{"formula": "pristine surface of amorphous Al2O3", "case": "surface Al atom (bonded to 4 O, and to Cl of the adsorbate; 1.0 Å below the adsorbate-free surface's top heavy atom) beside reacted TiCl4 (split into Cl3Ti (on Al and O) and Cl (on Al)), coverage 0.90 per nm²", "xc": "r2SCAN ΔSCF on r2SCAN+rVV10 geometries", "remark": "its lab check passed, but had no case like this; one small patch, and a learned potential made the glass; its calibration, in a metal, may not carry over; other products may be lower", "Al 2p3/2 BE (vs. E_vac of the adsorbate-free surface, one-point calibration to experiment) [eV]": 80.40}
{"formula": "clean (110)-oriented RuAl surface", "case": "surface Al atom (bonded to 6 Ru and 3 Al, and to Zn of the adsorbate; 0.1 Å below the adsorbate-free surface's top heavy atom; one of 2 alike) beside intact adsorbed ZnEt2, coverage 1.00 per nm²", "xc": "RPBE ΔSCF on r2SCAN+rVV10 geometries", "remark": "its lab check passed, but had no case like this; its calibration, in a metal, may not carry over; at best metastable, as a reacted form is lower", "Fermi-referenced Al 2p3/2 XPS binding energy calibrated to a single measured peak [eV]": 71.68}